Simulation summary

## SiH3 adsorbed on CsCl-type RuSi(110), Ru/Si termination, O precoverage 12.3 nm⁻², 0.97 nm² cell
RPBE//rev-vdW-DF2 results
remark: the same calculation in rev-vdW-DF2 missed its lab check on clean surfaces; the surface itself rearranges; the layer rearranges into a lower form than its reference; the search may have missed a lower arrangement of the layer; may include a further rebuilding of the surface
ΔE_form (ref. SiH4(g) and H2(g)): 0.51 eV
shift in adsorption energy vs. the clean surface (positive if weaker): 1.33 eV

## O3 adsorbed on Ru(10-15) precovered with 1.8 acac per nm², 1.69 nm² cell, acac: acetylacetonate
rev-vdW-DF2 results
remark: the program warned about an electronic state; includes a transfer of charge that depends on the cell, and is probably overstated; an adsorbed state may be short-lived; only a state on top of the layer, and a chemisorbed one may have been missed; it may split as it lands
adsorbate O–O bond length: 1.31 Å

## antimony interstitial in amorphous Ru50Ta50, relaxed from the largest voids, mean over sites
r2SCAN meta-GGA results
remark: this method missed its lab check; a learned potential made the glass; single hops understate the barrier to diffusion
lowest single-hop migration barrier: 1.67 eV

## bilayer of H-MoSeTe (Se-Mo-Te from the bottom) in AbA CbC stacking, sites lettered from the bottom, anions in capitals
optB86b-vdW results
remark: not checked against measurements
calculated bandgap: 0.82 eV

## monoclinic Al7BN8 (Cm, #8), Bi_B defect, an ordered alloy
HSE06 hybrid DFT results
zero-phonon line for electron capture in charge state +1: 3.12 eV
lattice relaxation energy for electron capture by the +1 charge state: 0.72 eV
avg. phonon energy (e⁻ capture at q = +1): 83 meV
lower bound on the electron–phonon coupling strength (Huang–Rhys S) for electron capture at defect charge +1: 8.7
classical barrier for nonradiative electron capture in the +1 charge state: 2.00 eV
luminescence band maximum for radiative capture of an electron by the defect with charge +1: 2.40 eV

## monoclinic P21/c Hf0.5Zr0.5O2 with 3.12% cation-site Ba doping and 1.56% of O sites vacant for charge compensation, clamped to the polar phase's (111) plane at -1% biaxial strain, in its own lowest orientation, one quasi-random Zr16Hf15BaO63 cell
HSE06 on r²SCAN+rVV10 geometries results
remark: not checked against measurements; the monoclinic phase is strongly distorted
ΔE_HOMO relative to the polar Pca2_1 film, aligned at the anions: -0.02 eV
conduction-band offset relative to the polar Pca21 film (anion-aligned): 0.18 eV

## gas-to-solid reaction forming one W(s) from WCl6(g) and 3/2 CH3OH(g), with 3/2 CO(g) and 6 HCl(g) as by-products
rev-vdW-DF2 results
remark: this method missed its lab check, putting depositions too far uphill
ΔEel for the reaction: 3.64 eV
reaction free energy ΔG(T = 200 °C, pi = 1 bar for each gas): -0.37 eV
reaction free energy ΔG(T = 300 °C, pi = 1 bar for each gas): -1.07 eV
reaction free energy ΔG(T = 400 °C, pi = 1 bar for each gas): -1.76 eV

## pre-reactive complex for the protonolysis reaction WOCl4 + CH3CH2OH → WO(CH3CH2O)Cl3 + HCl in the gas phase, singlet
r²SCAN-D4//ωB97X-D3(BJ) results
remark: not checked against measurements
298 K enthalpy referenced to the isolated reactants: -72.7 kJ mol⁻¹

## Pbcn-phase Hf0.75Zr0.25O2 with Ti substituting 6.25% of the cations, stress-free, one quasi-random Hf23Zr7Ti2O64 cell
DFT (PBEsol) results
remark: not checked against measurements
energy relative to the polar o-phase (Pca2_1): 52.3 meV per formula unit

## reaction in water in which the HO2⁻ anion oxidizes the Ge–H bond of the Ge cluster model Ge(GeH3)2(OH)-H, 3 further explicit waters, etchant at 1 mol/L, one-step oxidation
ωB97M-V/SMD//B3LYP-D4 results
remark: this method missed its lab check; probably too high, as this functional overestimates saddles with a long O-O bond
electronic energy of the transition state relative to the separated reactants (Ge-O forms, H-O forms, Ge-H breaks, O-O breaks and H transfer): 63.5 kJ/mol

## Si dopant on the Hf site at the 180° (010) domain wall in orthorhombic Pca2_1 Hf0.5Zr0.5O2, with the tetragonal pattern kept and the polar layers in register, cations ordered in planes that alternate along c, at -1% biaxial strain across the polar axis, charge 0, defect at (0, 0, 0) of the non-polar parent's cell, one defect per 53 Å² of wall
LDA on r²SCAN+rVV10 geometries results
remark: not checked against measurements; the wall slides freely from some places; the wall is held partway through a step, so it depends on the defects' spacing
defect–domain-wall binding energy (positive = attractive): 0.907 eV

## polar orthorhombic (Pca21) ZrO2 with Al on 12.5% of the cation sites and compensating vacancies on 3.12% of the O sites, with the dopants filling adjacent cation planes in turn, normal to the polar phase's c axis, stress-free, Zr28Al4O62 cell, single domain, axis 1 the long one and 3 along the polarization as counted from fluorite
r²SCAN+rVV10 results
remark: the polar phase is strongly distorted
clamped-ion piezoelectric constant e33: 0.50 C/m2
relaxed-ion minus clamped-ion piezoelectric constant e33: -1.58 C/m2
clamped-ion C33: 432 GPa

## Be-substituted polar orthorhombic ZrO2 with Be on 3.12% of cation sites and 1.56% of the O sites vacant to compensate it, clamped to the polar phase's (001) plane at 0% biaxial strain, in its own lowest orientation, one quasi-random Zr31BeO63 cell
r2SCAN meta-GGA results
remark: not checked against measurements
min(apc, bpc, cpc): 5.089 Å
middle pseudocubic lattice parameter: 5.090 Å
largest pseudocubic lattice parameter: 5.286 Å

## monoclinic Ga2O3, Ca_Ga defect, charge +1, spin 1, on the Ga site with 6 O at a mean 2.00 Å, about C1 symmetry, nucleus: Ga with 4 O at 1.81 to 1.91 Å, 1.91 Å from the atom with the most spin
DD-PBE0 on HSE06 geometries results
remark: the isotropic part lacks core polarization
gallium-69 contact hyperfine constant: -36.2 MHz
b(⁶⁹Ga) (axial hf term, A∥ = a + 2b): 0.98 MHz

## amorphous InGaZnO4 surface with OH at an areal density of 6.9 nm⁻², surface O atom (bonded to Ga and Zn, and to Sn of the adsorbate; 0.8 Å below the adsorbate-free surface's top heavy atom) beside the adsorbed product of the step O-SnBr3* + H2O → O-SnBr2(OH)* + HBr (earlier: SnBr4 binds at O-H and loses Br as HBr), coverage 0.86 per nm²
r²SCAN ΔSCF on r²SCAN+rVV10 geometries results
remark: its lab check passed, but had no case like this; one small patch, and a learned potential made the glass; the surface is metastable, as it has a lower form; the product may have lower forms
O 1s binding energy (referenced to the vacuum level of the adsorbate-free surface, calibrated to one measured line): 535.33 eV
O 1s CLS relative to the substrate component: 0.78 eV
O 1s core-level shift excluding final-state screening, relative to the same line of the substrate: 0.35 eV
screening component of the substrate-referenced oxygen 1s binding-energy shift: 0.43 eV

## the aqueous oxidation of the Si-Ge bond of SiH2(GeH3)-GeH3 (a cluster model of SiGe) by HO2⁻, 2 further explicit waters, etchant at 1 mol/L, multistep oxidation
LC-ωPBE-D3(BJ)/SMD//B3LYP-D4 results
remark: this method missed its lab check; ωB97M-V's barriers for Ge and SiGe are far above those from measured etch rates
effective activation Gibbs energy at 25 °C (maximum rise above the lowest preceding minimum, reactants included): 79.0 kJ mol⁻¹
decadic logarithm of the Eyring–Polanyi rate per bond in s⁻¹ at 25 °C with etchant at 1 mol dm⁻³: -1.0

## MgZnO2 (Pmc21) with Mo on 3.12% of the Zn sites (6.6×10²⁰ cm⁻³), ordered alloy, periodic array of neutral dopants, at the undoped r2SCAN lattice, site symmetry 1, no spin-orbit coupling
LAK on r²SCAN geometries results
remark: not checked against measurements; another form is close in energy, and other methods may prefer it
molybdenum character of the conduction band edge: 12 %
CBM exchange splitting ΔEex (minority − majority): -0.054 eV

## wurtzite AlN, B_Al–Ca_Al pair, charge -1, Cs symmetry, local vibrational mode: the 3rd highest of 3, mostly of atoms other than the defect's B, in a phonon gap
RPBE at r²SCAN's lattice results
remark: its lab check passed, but had no case like this
harmonic frequency ω: 602 cm-1

## AuAl2 (Fm-3m), Cu migration by the vacancy mechanism, on Al's site, paired with a vacancy of Al
RPBE on r²SCAN geometries results
remark: the same calculation in r2SCAN missed its lab check; an upper bound
activation energy for diffusion with a frozen-in vacancy concentration: 0.83 eV

## clean Au(111), ordered monolayer of the sulfonic acid C10H5F17O3S (R-SO3H → RSO3* + ½ H2, R = 1H,1H,2H,2H-perfluorodecyl)
optB88-vdW on rev-vdW-DF2 geometries results
remark: this kind of calculation missed its lab check; without the herringbone reconstruction
grafting density σ with minimum energy per molecule (σ = 2.29, 2.75 or 3.43): 3.43 molecules/nm²

## amorphous oxide with a metal composition of In:Ga:Zn = 4:1:1, Ga atom (bonded to 4 O at 1.79 to 1.96 Å), defect-free, quenched sample 7
r2SCAN meta-GGA results
remark: such values missed their lab check; a learned potential made the glass
C_Q(⁷¹Ga): -33.1 MHz
quadrupolar asymmetry parameter ηQ: 0.56

## HNMe2 adsorbed on Si(111), with one OH on each top Si atom, coverage 0.87 per nm², intact
ωB97M-V//r²SCAN+rVV10 results
remark: not checked against measurements; an idealized termination
adsorbate binding energy Eb (more negative = stronger binding): -0.76 eV

## HfO4Zr (Pc, #7), Sr_Hf–v_O pair, an ordered alloy, in its lowest form at each charge
HSE06 hybrid DFT results
remark: not checked against measurements
defect relaxation volume for q = 0: 9.3 Å^3
strain derivative of the formation energy in charge state 0 under tensile biaxial strain in the (001) plane: -113 meV/%
formation energy change per unit tensile strain under [100] uniaxial stress, defect charge 0: -57 meV/%

## Si–Ge bond cleavage in Si(GeH3)(SiH3)(OH)-GeH3 (a cluster model of SiGe) by HF2⁻ in aqueous solution, 3 further explicit waters, etchant at 1 mol/L, associative path
ωB97M-V/SMD//B3LYP-D4 results
remark: this method missed its lab check; the change with temperature is unreliable; ωB97M-V's barriers for Ge and SiGe are far above those from measured etch rates
effective activation Gibbs energy at 80 °C (maximum rise above the lowest preceding minimum, reactants included): 67.7 kJ mol⁻¹
decadic logarithm of the Eyring–Polanyi rate per bond in s⁻¹ at 80 °C with etchant at 1 mol dm⁻³: 2.9